First-principles data

[r2SCAN+rVV10] NiCl₂(101̄4), ligand transfer Cl* + Hdmae → dmae* + HCl (dmae = 2-dimethylaminoethoxide), which hands dmae to a top Ni atom (originally bonded to 5 Cl), 1.44 nm² cell: oxygen-nickel distance in the transition-state geometry, for the bond that forms = 2.18 Å, hydrogen-chlorine distance in the transition-state geometry, for the bond that forms = 1.49 Å, interatomic H-O distance in the activated complex (bond cleaved by the reaction) = 1.20 Å, Cl-Ni distance at the transition state, a bond that the reaction breaks, shorter of two = 3.24 Å, Cl-Ni distance at the transition state, a bond that the reaction breaks, longer of two = 3.75 Å, lower bound on ν‡, the imaginary frequency at the saddle point = 81 1/cm